| Formula | Symmetry | Case | Method | Remark | Result |
|---|---|---|---|---|---|
| tetragonal Hf2LaNaO6 | No. 123 | - | PBEsol | - | E_form -3.36 eV atom⁻¹ |
| trigonal Cu2FI | No. 156 | - | PBEsol | - | density 6.129 g/cc; average nearest-neighbour interatomic distance 2.218 Å; unit cell dimension a 4.009 Å; F-site bond length averaged over the 4 nearest neighbours 2.268 Å |
| Hf2ZrS4Se2 | - | sheet | PBE | - | computed direct band gap 0.997 eV |
| trigonal ordered ReSe0.5Te1.5 | No. 156 | pressure: 6 GPa | rev-vdW-DF2 | - | computed energy band gap 0.00 eV |
| monoclinic MoTiS3 | No. 11 | under biaxial strain of -0.75% in the (001) plane | GFN1-xTB (tight binding) | doubtful: it relaxed to a cell whose proportions differ from the given one's by over 8% | average DOS within approximately ±0.2 eV of the Fermi level 2.157 states/eV per atom; E_strain 0.478 meV atom⁻¹; mean biaxial stress (tension positive) -0.603 GPa |
| tetragonal Pt2BaS3 | No. 92 | - | LDA | - | reciprocal of the direction-averaged inverse hole effective mass 1.048 m_0 |
| rhombohedral SnCdPbTe4 | No. 160 | - | rev-vdW-DF2 | - | average volume per atom 31.4 Å^3/atom |
| TiRuNiAl | P4mm | - | PBEsol | - | E_form -0.67 eV atom⁻¹ |